Calculated properties

Task: estimate the DFT (r2SCAN) result for a neutral Be-on-Cd antisite in BeCdSSe (space group P3m1) (36-atom cell, from the pure elements).
Answer: formation energy -0.8 eV

Q: What does DFT-PBEsol give for a neutral Ta vacancy in TaMnCo2 (space group Fm-3m) (32-atom cell, from the pure elements)?
A: The formation energy is 3.0 eV.

Q: What does hybrid DFT (HSE06) give for a neutral Sb-on-In antisite (site 3 of 6) in In2AsSb (space group Pm) (24-atom cell, from the pure elements) (remark: doubtful: it includes the strain energy of another functional's geometry)?
A: The formation energy is 1.9 eV.

Task: estimate the hybrid DFT (HSE06) result for a neutral Ni vacancy (site 2 of 3) in Mg2LaNi9 (space group R-3m) (36-atom cell, from the pure elements) (remark: doubtful: it includes the strain energy of another functional's geometry).
Answer: formation energy 0.3 eV

Q: What does PBEsol+D3(BJ)-ATM give for a neutral Si monovacancy (VSi) in Au2NpSi2 (space group I4/mmm) (25-site supercell, all Δμ = 0 relative to the elemental phases) (remark: doubtful: it includes the strain energy of another functional's geometry)?
A: The formation energy is 1.3 eV.

Q: What does HSE06+D3(BJ) give for a neutral Sb-on-Se antisite in Sb6S2Se2Te5 (space group P-1) (30-atom cell, from the pure elements) (remark: doubtful: it includes the strain energy of another functional's geometry)?
A: The formation energy is 1.0 eV.

Q: What does HSE06+D3(BJ) give for a neutral Pt-on-S antisite (site 2 of 4) in ZrSnPt2S8 (space group P-3m1) (36-atom cell, from the pure elements) (remark: doubtful: it includes the strain energy of another functional's geometry)?
A: The formation energy is 1.6 eV.

Q: What does DFT-PBEsol give for a neutral O monovacancy (VO) (next to 1 W) in h-WO3 (space group P63/mcm) (supercell of 24 atoms, under oxygen-rich conditions)?
A: The formation energy is 4.4 eV.

Q: What does DFT (r2SCAN) give for a neutral native B interstitial (B_i) in YB2C2 (space group P4/mbm) (40-site supercell, all Δμ = 0 relative to the elemental phases)?
A: The formation energy is 2.5 eV.

Task: estimate the hybrid DFT (HSE06) result for a neutral Sb monovacancy (VSb) (site 3 of 4) in Ga4In3Sb7 (space group I-4m2) (28-site supercell, all Δμ = 0 relative to the elemental phases) (remark: doubtful: it includes the strain energy of another functional's geometry).
Answer: formation energy 3.4 eV

Task: estimate the PET-OMAD-S (machine-learned potential) result for a neutral Si antisite on the Ru site (SiRu) in IrRuCaSi2 (space group I-4m2) (25-site supercell, all Δμ = 0 relative to the elemental phases).
Answer: formation energy 1.5 eV

Q: What does DFT (r2SCAN) give for a neutral Cu antisite on the Ni site (CuNi) in CuNi2Ti (space group P4/mmm) (32-site supercell, all Δμ = 0 relative to the elemental phases)?
A: The formation energy is 0.6 eV.

Q: What does DFT-PBEsol give for a neutral Au monovacancy (VAu) (site 1 of 4) in Au7Sb3 (space group P-1) (supercell of 30 atoms, under gold-rich conditions)?
A: The formation energy is 0.1 eV.

Task: estimate the hybrid DFT (HSE06) result for a neutral Nb monovacancy (VNb) (site 1 of 2) in AlIrMo4Nb2 (space group Pm) (32-site supercell, all Δμ = 0 relative to the elemental phases) (remark: doubtful: it includes the strain energy of another functional's geometry).
Answer: formation energy 3.5 eV

Task: estimate the DFT-PBEsol result for a neutral interstitial Ar atom (Ar_i) in Zn2AgMgSe4 (space group I-42m) (32-site supercell, all Δμ = 0 relative to the elemental phases) (remark: doubtful: a reported test of magnetic order or of stability may not show what is said of it).
Answer: formation energy 1.0 eV

Q: What does PET-MAD-S 1.6 (machine-learned potential) give for a neutral Sn monovacancy (VSn) in SnHfTe4 (space group Cmc21) (36-site supercell, all Δμ = 0 relative to the elemental phases) (remark: doubtful: it includes the strain energy of another functional's geometry)?
A: The formation energy is 1.5 eV.

Q: What does BLYP give for a neutral Rh antisite on the Al site (RhAl) in Al3RhCa2 (space group R-3m) (24-site supercell, all Δμ = 0 relative to the elemental phases) (remark: doubtful: it includes the strain energy of another functional's geometry)?
A: The formation energy is -0.9 eV.

Q: What does PET-MAD-S 1.6 (machine-learned potential) give for a neutral Mo monovacancy (VMo) (site 1 of 2) in MoSiC2 (space group R3m) (32-site supercell, all Δμ = 0 relative to the elemental phases)?
A: The formation energy is 3.0 eV.

Task: estimate the BEEF-vdW result for a neutral Te vacancy (site 3 of 3) in In8Te3Se4S (space group P3m1) (48-atom cell, from the pure elements) (remark: doubtful: it includes the strain energy of another functional's geometry).
Answer: formation energy 1.0 eV

Q: What does DFT (r2SCAN) give for a neutral Sr vacancy in SrMg2Sn4 (space group P-1) (28-atom cell, from the pure elements)?
A: The formation energy is 2.3 eV.

Q: What does DFT (LDA) give for a neutral Br monovacancy (VBr) (2-fold site) in In2LaCsBr6 (space group R3) (30-site supercell, all Δμ = 0 relative to the elemental phases) (remark: doubtful: it includes the strain energy of another functional's geometry)?
A: The formation energy is 4.0 eV.

Q: What does DFT (r2SCAN) give for a neutral native O interstitial (O_i) in AgCsO (space group I4/mmm) (36-site supercell, all Δμ = 0 relative to the elemental phases)?
A: The formation energy is 0.1 eV.

Task: estimate the r²SCAN+rVV10 result for a neutral Cs monovacancy (VCs) in TiCs2Sb2 (space group Ibam) (30-site supercell, all Δμ = 0 relative to the elemental phases) (remark: doubtful: it includes the strain energy of another functional's geometry).
Answer: formation energy 2.2 eV

Q: What does r²SCAN+SOC give for a neutral Au monovacancy (VAu) (site 1 of 4) in Al3Au8La3 (space group P-1) (28-site supercell, all Δμ = 0 relative to the elemental phases) (remark: doubtful: it includes the strain energy of another functional's geometry)?
A: The formation energy is 1.1 eV.